Computed values

crystal, space group, system, functional, result
Ti3TaCo8, P-4m2, "Hf substituting for Ti (next to 12 Co, 2 Ta and 2 Ti), 1 in 6", GGA-PBEsol, density of states within about 0.4 eV of the Fermi energy 1.380 states/eV per atom; spin polarization near the Fermi level -5.35 %; maximum spin magnetic moment on a single atom 0.167 μB
ordered YSe0.25S0.75, "Cmmm, no. 65", -, DFT-LDA, density of states within about 0.4 eV of the Fermi energy 0.418 states/eV per atom
CrB-type AlZr, -, "Na_Zr defect, 1 out of 12", r²SCAN+SOC, density of states within about 0.4 eV of the Fermi energy 0.683 states/eV per atom
Nb6RuAu, Pm-3, "neutral Au-on-Ru antisite, 32-atom cell", HSE, density of states within about 0.4 eV of the Fermi energy 0.695 states/eV per atom